Calculated properties

rhombohedral Ba2PrSbO6 (R-3) by r²SCAN (remark: without LO-TO splitting) → ω_max(Γ) 736 cm^-1
rhombohedral TlTmS2 (R-3m) by r2SCAN+rVV10 → constant-volume specific heat (Cv, 298 K) 0.216 kJ/(kg K)
olivine Tm2ZnS4 by r²SCAN → average on-site force constant of Tm 135 N/m, average on-site force constant of Zn 108 N/m, average on-site force constant of S 122 N/m
B19 MoRh (Pmma), temperature: 600 K by r²SCAN (remark: metallic, and in good metals electrons carry most of the heat; the lattice part leaves out scattering by electrons, so may be too high) → lattice thermal conductivity along the a axis 10 W m-1 K-1, lattice thermal conductivity along the b axis 15 W m-1 K-1, c-axis lattice thermal conductivity 6.3 W m-1 K-1
hexagonal Sr5P3F (P63/mcm) by r2SCAN+rVV10 → average volume per atom 25 Å^3/atom
tetragonal magnesium telluride (P42/mnm) by r2SCAN+rVV10 and r2SCAN → Fröhlich α (electrons) 0.601, electron polaron binding energy 21 meV, polaronic electron mass 0.22 m_0, Fröhlich coupling constant α for holes 1.63, hole polaron stabilization energy 59 meV, m* (hole polaron) 1.7 m_0
cubic Ca6PtO8 (Fm-3m) by r²SCAN → ω_max 582 cm^-1, maximum ω_LO(Γ) 582 cm^-1, average phonon frequency 317 cm^-1, Debye temperature from the mean lattice vibrational frequency 608 K, largest phonon DOS gap 0 cm^-1, phonon zero-point energy E_ZP 58.9 meV atom⁻¹
orthorhombic MgCrBO4 (Pnma) by r2SCAN+U and HSE06 → static dielectric constant ε_0 8
monoclinic ZrVO4 (P2/c) by r2SCAN+U → ω_max 849 cm^-1, maximum ω_LO(Γ) 804 cm^-1, average phonon frequency 397 cm^-1, Debye temperature from the mean lattice vibrational frequency 762 K, largest phonon DOS gap 0 cm^-1, phonon zero-point energy E_ZP 73.8 meV atom⁻¹
cubic CaRh2O4 (Fd-3m), temperature: 600 K by r²SCAN → cubic anharmonic force as a percentage of the harmonic force at classical thermal displacements 21, 4ph percentage of the scattering rate of heat-carrying modes 8, percentage of κ_lat carried by phonon coherences 8
triclinic AgCN4H4 (P-1), p-type conduction by HSE06 with spin–orbit coupling → S at carrier concentration 1e+18 cm⁻³ and T = 900 K 714 μV K⁻¹, S at carrier concentration 1e+19 cm⁻³ and T = 900 K 516 μV K⁻¹, S at carrier concentration 1e+20 cm⁻³ and T = 900 K 319 μV K⁻¹, S at carrier concentration 1e+21 cm⁻³ and T = 900 K 134 μV K⁻¹
tetragonal Ti2Ni2GaBi (I-42d) by r²SCAN → 1D u_rms(Ti) at 0 K 0.042 Å, 1D u_rms(Ni) at 0 K 0.039 Å, 1D u_rms(Ga) at 0 K 0.040 Å, 1D u_rms(Bi) at 0 K 0.029 Å
rhombohedral Cu3TeS3Cl (R3m), temperature: 300 K by r²SCAN → frequency ω at which the normalized cumulative κ_L of 100 nm grains reaches 50% 34 cm^-1, frequency ω at which the normalized cumulative κ_L of 100 nm grains reaches 90% 100 cm^-1
tetragonal CoGa2Se4 (I-4) by r²SCAN → vibrational free energy F_vib at T = 50 K 30 meV atom⁻¹, vibrational free energy F_vib at T = 100 K 25 meV atom⁻¹, vibrational free energy F_vib at T = 200 K 5 meV atom⁻¹, vibrational free energy F_vib at T = 298 K -26 meV atom⁻¹, vibrational free energy F_vib at T = 600 K -165 meV atom⁻¹, vibrational free energy F_vib at T = 1000 K -409 meV atom⁻¹
monoclinic GeSeS (P21/c), temperature: 600 K by r2SCAN+rVV10 → frequency below which phonons contribute 50% of κ_L 34 cm^-1, frequency below which phonons contribute 90% of κ_L 111 cm^-1
Hf2SeS3 (P-3m1), holes by r2SCAN with spin–orbit coupling (remark: The undoped crystal's own electrons and holes change the coefficient by 10 μV/K or more up to 10¹⁸ per cm³ at 900 K, and the second set's often at heavier doping and lower temperature too. Those values hang on the gap, and on giving electrons and holes the same relaxation time. r2SCAN usually makes a gap too narrow. HSE06 gives these bands a gap of 1.44 eV) → S at carrier concentration 1e+18 cm⁻³ and T = 600 K 655 μV K⁻¹, S at carrier concentration 1e+19 cm⁻³ and T = 600 K 457 μV K⁻¹, S at carrier concentration 1e+20 cm⁻³ and T = 600 K 261 μV K⁻¹, S at carrier concentration 1e+21 cm⁻³ and T = 600 K 89 μV K⁻¹